{"formula": "an extra Ru atom in amorphous SrTiO3", "case": "charge +4, mean over cells' lowest sites", "xc": "r²SCAN", "remark": "a learned potential made the glass", "net atomic charge of Ru from Bader analysis [e]": 1.82, "M_tot [μ_B]": 2}
{"formula": "NH-terminated TiN(111) (1 ML of NH on the sites of the next N layer)", "case": "Ru atom (bonded to 4 O) of intact adsorbed RuO4, at a coverage of 1.08/nm²", "xc": "r2SCAN on r2SCAN+rVV10 geometries", "remark": "an idealized termination; a bond of the surface opens", "ground-state q_Bader(Ru) [e]": 1.83, "Bader charge on Ru in the core-hole state, including the charge of the hole [e]": 1.38, "screening electrons gained by the adsorbate with the core hole (Bader count, which overstates charge transfer)": 1.11}
{"formula": "clean Ru(0001) surface", "case": "surface Ru atom (bonded to 9 Ru, and to Ti of the adsorbate; level with the adsorbate-free surface's top heavy atom) beside intact adsorbed TiI4, at a coverage of 0.99/nm²", "xc": "r2SCAN on r2SCAN+rVV10 geometries", "remark": "partly dissociated, with a bond stretched by over 18%; at best metastable, as a reacted form is lower", "ground-state q_Bader(Ru) [e]": -0.34, "Bader charge on Ru in the core-hole state, including the charge of the hole [e]": -0.59}